Relaxed structures from a DFT study of the ligand transfer F* + Si(CH3)3(NMe2) → NMe2* + SiF(CH3)3, which hands NMe2 to a top Al atom (originally bonded to 5 F) on α-AlF3(01-12) at its fivefold site

They can include metastable forms and reference structures, such as a clean host or a free molecule. Learned potentials proposed many of the starting structures, and made any amorphous part.

A slab (Al48C5F144H15NSi), relaxed in r2SCAN+rVV10 with the first 56 atoms held:
214
Lattice="13.872 0 0 0.5614 13.8607 0 0 0 27.5" pbc="T T F"
F 6.68 0.451 6
F 13.616 0.451 6.001
F 3.353 3.916 6
F 10.285 3.914 6.001
F 6.958 7.379 6.001
F 13.898 7.383 6
F 3.633 10.847 6
F 10.57 10.849 6
F 1.965 0.369 7.363
F 8.901 0.369 7.363
F 3.991 1.794 7.396
F 10.927 1.794 7.397
F 5.574 3.834 7.363
F 12.509 3.834 7.362
F 0.663 5.26 7.395
F 7.6 5.259 7.396
F 2.246 7.3 7.363
F 9.181 7.299 7.362
F 4.272 8.725 7.396
F 11.207 8.725 7.395
F 5.854 10.765 7.363
F 12.791 10.765 7.363
F 0.944 12.19 7.396
F 7.88 12.19 7.396
Al 0.153 0.141 7.579
Al 7.089 0.141 7.579
Al 3.762 3.606 7.579
Al 10.697 3.606 7.58
Al 0.434 7.072 7.579
Al 7.37 7.071 7.579
Al 4.042 10.536 7.579
Al 10.978 10.537 7.579
Al 3.605 0.18 7.966
Al 10.541 0.18 7.967
Al 0.277 3.646 7.966
Al 7.214 3.645 7.967
Al 3.886 7.111 7.966
Al 10.822 7.111 7.965
Al 0.559 10.576 7.966
Al 7.494 10.576 7.966
F 6.93 1.913 8.076
F 13.866 1.913 8.076
F 2.002 3.298 8.083
F 8.938 3.297 8.086
F 3.603 5.378 8.076
F 10.539 5.378 8.075
F 5.611 6.763 8.085
F 12.546 6.763 8.082
F 7.211 8.843 8.075
F 14.147 8.843 8.077
F 2.283 10.227 8.084
F 9.219 10.228 8.083
F 3.883 12.308 8.076
F 10.819 12.308 8.077
F 5.891 13.693 8.084
F 12.827 13.693 8.084
F 4.137 3.334 9.412
F 0.816 6.8 9.415
F 7.745 6.804 9.421
F 4.421 10.268 9.423
F 11.366 10.267 9.41
F 1.094 13.734 9.427
F 8.032 13.731 9.42
F 11.035 3.371 9.496
F 3.298 0.602 9.616
F 10.238 0.601 9.62
F 6.933 4.083 9.615
F 13.841 4.064 9.616
F 3.566 7.542 9.612
F 10.501 7.51 9.614
F 7.172 11.005 9.61
F 14.121 11.006 9.615
F 5.466 0.598 10.883
F 12.402 0.594 10.901
F 0.692 2.009 10.889
F 7.609 2.016 10.867
F 2.122 4.056 10.874
F 4.268 5.482 10.862
F 5.729 7.533 10.862
F 12.67 7.52 10.859
F 0.949 8.946 10.866
F 7.878 8.95 10.865
F 2.415 10.992 10.88
F 9.345 10.994 10.851
F 4.565 12.409 10.881
F 11.506 12.414 10.877
F 9.08 4.082 11.016
F 11.204 5.465 10.972
Al 0.282 0.276 11.144
Al 7.221 0.277 11.135
Al 3.875 3.741 11.121
Al 0.549 7.204 11.126
Al 7.48 7.211 11.134
Al 4.166 10.67 11.138
Al 11.1 10.672 11.117
Al 3.753 0.277 11.349
Al 7.35 3.749 11.344
Al 10.826 3.735 11.308
Al 4.021 7.209 11.343
Al 10.951 7.202 11.34
Al 0.701 10.672 11.348
Al 7.635 10.676 11.339
Al 10.685 0.28 11.361
Al 0.412 3.74 11.354
F 3.496 2.039 11.613
F 5.589 3.419 11.575
F 12.562 3.38 11.615
F 7.08 5.517 11.613
F 14.041 5.508 11.611
F 2.269 6.886 11.605
F 9.19 6.902 11.614
F 3.775 8.972 11.618
F 10.707 8.973 11.581
F 5.882 10.35 11.611
F 12.818 10.35 11.606
F 7.386 12.437 11.61
F 14.329 12.436 11.623
F 2.563 13.807 11.615
F 9.493 13.8 11.614
F 10.417 2.019 11.656
F 3.55 4.211 12.845
F 10.783 11.145 12.835
F 6.932 0.736 12.878
F 13.861 0.745 12.886
F 7.154 7.701 12.865
F 14.122 7.688 12.854
F 3.866 11.138 12.877
F 7.684 3.444 13.047
F 11.346 6.933 13.042
F 4.159 0.005 13.068
F 11.054 0.029 13.098
F 0.75 3.476 13.096
F 10.689 4.074 13.103
F 4.423 6.926 13.061
F 1.099 10.394 13.067
F 8.024 10.391 13.057
F 11.522 9.064 14.211
F 5.699 4.148 14.275
F 2.151 0.634 14.401
F 4.326 2.138 14.412
F 0.934 5.606 14.391
F 7.827 5.635 14.372
F 2.411 7.555 14.381
F 9.318 7.596 14.392
F 4.554 9.067 14.407
F 6.022 11.024 14.441
F 12.965 11.004 14.425
F 1.26 12.528 14.412
F 8.17 12.527 14.374
Al 0.41 0.407 14.525
Al 7.313 0.405 14.53
Al 3.988 3.874 14.479
Al 0.67 7.345 14.493
Al 7.576 7.366 14.507
Al 4.279 10.805 14.522
Al 11.217 10.763 14.462
F 9.052 0.62 14.578
F 11.142 2.08 14.697
F 12.685 4.063 14.745
Al 7.41 3.88 14.832
Al 11.105 7.376 14.823
Al 3.905 0.394 14.905
Al 0.597 3.856 14.942
Al 4.161 7.315 14.9
Al 0.857 10.784 14.911
Al 7.802 10.788 14.895
Al 10.843 0.312 14.956
F 2.385 3.49 15.016
F 9.153 3.628 15.016
Al 10.914 3.851 15.02
F 12.907 7.04 15.037
F 11.064 12.386 15.045
F 5.697 0.054 15.11
F 12.66 0.053 15.085
F 7.128 2.064 15.101
F 3.847 5.508 15.122
F 10.771 5.641 15.139
F 5.954 7.034 15.106
F 0.56 8.98 15.133
F 7.454 9 15.141
F 9.597 10.422 15.051
F 2.656 10.477 15.101
F 4.147 12.453 15.127
F 0.297 2.037 15.188
F 7.001 4.279 16.407
F 10.905 7.998 16.365
F 3.606 0.812 16.487
F 0.626 4.336 16.547
F 3.846 7.731 16.48
F 0.576 11.206 16.495
F 7.561 11.227 16.483
F 10.638 0.377 16.615
H 8.984 6.082 16.685
H 9.448 2.032 16.846
H 12.124 1.933 17.017
N 10.849 3.644 17.101
H 12.794 6.075 17.097
H 12.948 3.461 17.426
C 9.618 2.87 17.508
H 8.747 3.519 17.504
C 12.049 2.869 17.562
C 9.2 6.099 17.752
C 12.361 6.054 18.092
H 9.333 7.14 18.051
Si 10.748 5.147 18.19
H 8.332 5.689 18.268
H 12.214 7.086 18.416
H 9.77 2.462 18.507
H 11.941 2.613 18.617
H 13.093 5.582 18.75
C 10.537 4.597 19.963
H 9.584 4.106 20.162
H 11.344 3.963 20.331
H 10.557 5.512 20.565
